Calculated properties

crystal, symmetry, system, theory, result
ZrOSe, P213, -, r2SCAN, ΔHf -2.63 eV atom⁻¹
Sc2CoGeSi, C2/m, "gap: HSE06, wavelength: 365, period: 100, width: 30, height: 150", "PBEsol, with independent particles", 365 nm refractive index (RI) of the film 2.52; film k at 365 nm 2.20
Cu2GaS3, Cc, -, HSE06, atomic volume 18.6 Å^3/atom
SrCu3Se3, R-3, -, r2SCAN+rVV10, "phonon MFP at 50% of cumulative κL at room temperature from the Boltzmann transport equation with r2SCAN 21.8 nm; 4-phonon to total scattering rate ratio for heat-carrying modes (phonon BTE, r2SCAN, 300 K) 30.0 %"